[HSEsol] PbGe (Imm2): mean density of states in a window of roughly ±0.2 eV centred on EF = 0.106 states/eV per atom
[GGA-PBEsol] Y2Pd2Ge (Immm), on the lattice of La2Pd2Ge: mean density of states in a window of roughly ±0.2 eV centred on EF = 0.629 states/eV per atom, direction-averaged ωp = 3.369 eV, ρ0λ averaged over transport directions = 19.25 10⁻¹⁶ Ω m²
[PBEsol+SOC] RhTiSi (#194): mean density of states in a window of roughly ±0.2 eV centred on EF = 0.660 states/eV per atom
[MS1] Cu₄PtAl (#216): mean density of states in a window of roughly ±0.2 eV centred on EF = 0.369 states/eV per atom
[LDA (VWN)] Ta2SiGe3 (C2): mean density of states in a window of roughly ±0.2 eV centred on EF = 0.312 states/eV per atom
[HSE06] InP (#87), P = 2 GPa (remark: doubtful): mean density of states in a window of roughly ±0.2 eV centred on EF = 0.386 states/eV per atom
[GGA-PBEsol] AgCu₂Sr₂ (#71): mean density of states in a window of roughly ±0.2 eV centred on EF = 0.552 states/eV per atom, GH = 15.77 GPa, Hill-averaged Young's modulus = 42.42 GPa, direction-averaged ωp = 3.854 eV, ρ0λ averaged over transport directions = 17.96 10⁻¹⁶ Ω m², ν (Hill average) = 0.345
[HSE06] Ga₂Hf₅C₃ (#166), P = 4 GPa: mean density of states in a window of roughly ±0.2 eV centred on EF = 0.210 states/eV per atom
[r²SCAN+rVV10] Sn₄SiGe₅ (#44): mean density of states in a window of roughly ±0.2 eV centred on EF = 0.051 states/eV per atom
[OFR2] AlGa₃As₃N (#25): mean density of states in a window of roughly ±0.2 eV centred on EF = 0.032 states/eV per atom
[HSE12s] MgRhAgGa (F-43m): mean density of states in a window of roughly ±0.2 eV centred on EF = 0.369 states/eV per atom, ⟨vF⟩ = 9.107 10⁵ m/s, GH = 29.93 GPa, Hill-averaged Young's modulus = 83.00 GPa, C11 = 134.9 GPa, C12 = 115.7 GPa
[r²SCAN] GaCuNi₂ (#123): mean density of states in a window of roughly ±0.2 eV centred on EF = 0.300 states/eV per atom
[HSE06] HfY₂O₃ (#139), in the Y₂HfN₃ lattice: mean density of states in a window of roughly ±0.2 eV centred on EF = 0.241 states/eV per atom
[SOGGA11] Sb₃Ga₂N₄As (#160), in the In₃Ga₂N₄As lattice (remark: doubtful): mean density of states in a window of roughly ±0.2 eV centred on EF = 0.298 states/eV per atom
[HSE06] BaPdGa (P-6m2): mean density of states in a window of roughly ±0.2 eV centred on EF = 0.675 states/eV per atom, ⟨vF⟩ = 4.868 10⁵ m/s
[HISS] In₄SbP₃ (#221), in the In₄SbAs₃ lattice (remark: doubtful: the k-mesh, or the interpolation on it, may be too coarse): mean density of states in a window of roughly ±0.2 eV centred on EF = 0.370 states/eV per atom